First-principles data

An aluminum vacancy in theta-aluminum oxide (charge 0, spin 3/2, on the Al site with 4 O at a mean 1.77 Å, about C2 symmetry, nucleus: Al with 6 O at 1.82 to 1.95 Å, part of the defect, 3.58 Å from the atom with the most spin) was studied in DFT-HSE06 (remark: the ground state is unsure; the isotropic part lacks core polarization), where its ²⁷Al Fermi contact coupling A_iso equals -8.38 MHz and its ²⁷Al anisotropic hyperfine constant b (A∥ = a + 2b) equals 0.36 MHz. Phosphorus incorporated on the aluminum sublattice in wurtzite aluminum nitride in P6₃mc, #186 (charge +1, spin 1/2, about Cs symmetry, nucleus: Al with 4 N at 1.88 to 1.90 Å, 5.18 Å from the atom with the most spin, mean of 2 alike) was studied in PBEsol on HSE06 geometries (remark: this charge is never the stable one; the isotropic part lacks core polarization), where its ²⁷Al Fermi contact coupling A_iso equals 16.7 MHz and its ²⁷Al anisotropic hyperfine constant b (A∥ = a + 2b) equals 0.49 MHz.